First-principles data

Formula  Space group  System  Functional  Longest distance from Rb to its first shell of neighbours [Å]  Mean transverse strain [%]
Rb4SiO4  P-1  -3% uniaxial strain along [100]  r2SCAN meta-GGA  3.079  0.892